DFT results

Compound & Space group & System & Method & Remark & Result \\
\hline
PdCo2Si6 & P-3m1 & - & DFT-PBE & - & density of states within about 0.2 eV of the Fermi energy 0.261 states/eV per atom \\
Pt3AgCuIn & P-6m2 & at 2.5 GPa & WC & - & density of states within about 0.2 eV of the Fermi energy 0.455 states/eV per atom \\
TaSnSe$_4$ & - & two-dimensional structure & DFT-PBE & - & density of states within about 0.2 eV of the Fermi energy 0.440 states/eV per atom \\
β-Nb2N & P-31m & +1.2% biaxial strain in the (0001) plane & r²SCAN+D3(BJ)-ATM & - & density of states within about 0.2 eV of the Fermi energy 0.371 states/eV per atom \\
hcp elemental magnesium & No. 194 & at 2 GPa & SCAN & - & density of states within about 0.2 eV of the Fermi energy 0.377 states/eV per atom \\
Co2NiSi6 & I4/mmm & -0.8% biaxial strain in the (110) plane & DFT-PBEsol & - & density of states within about 0.2 eV of the Fermi energy 0.254 states/eV per atom \\
HgGaSSe & - & two-dimensional structure, +2% biaxial strain in its plane & DFT-PBE & - & density of states within about 0.2 eV of the Fermi energy 0.520 states/eV per atom; energy relative to the unstrained structure 4.973 meV per atom; mean in-plane 2D stress (positive = tensile) 1.456 N/m \\
AuCu3-type ScIn$_3$ & - & - & DFT-PBE & doubtful & density of states within about 0.2 eV of the Fermi energy 0.524 states/eV per atom; mean magnitude of the group velocity on the Fermi surface 5.725 10⁵ m/s \\
HfRu2NiSi4 & Pm & - & DFT-r2SCAN & - & density of states within about 0.2 eV of the Fermi energy 0.289 states/eV per atom \\
LaMnPS & No. 129 & at 8 GPa & r²SCAN+rVV10 & - & density of states within about 0.2 eV of the Fermi energy 0.274 states/eV per atom; spin polarization P close to the Fermi level 9.51 %; highest spin moment of any atom 1.900 μ_B \\
Ca$_6$SnBiN$_2$ & No. 225 & - & DFT-PBEsol & - & density of states within about 0.2 eV of the Fermi energy 0.462 states/eV per atom; arithmetic mean of the Voigt and Reuss shear moduli 44.49 GPa; polycrystalline Young's modulus (Hill) 106.6 GPa; single-crystal elastic constant C11 114.1 GPa; single-crystal elastic constant C12 31.17 GPa; single-crystal elastic constant C44 46.62 GPa \\
Mo$_2$HfCN$_2$ & No. 139 & - & DFT-PBE & - & density of states within about 0.2 eV of the Fermi energy 0.579 states/eV per atom \\